DFT results

Within HSE06 on r2SCAN+rVV10 geometries, a free-standing ZrO2 slab (parent phase: antipolar orthorhombic Pbca, orientation: (100), cation layers: 6) (Miller indices referred to a 10.1 × 5.3 × 5.1 Å cell, 1 HF adsorbed per 27 Å² surface cell on each side) (remark: not checked against measurements) is found to have a surface energy per unit area (mean of both faces, relative to the crystal and free HF at 0 K) of 0.45 J m-2, an energy above the monoclinic bulk (space group P21/c), with HF referenced to the free molecule at 0 K of 181.1 meV per cation, a relative energy of the parent bulk polymorph, referenced to bulk monoclinic P21/c of 55.1 meV per cation and a binding energy per adsorbed HF relative to the pristine film (negative for favorable binding) of -2.170 eV.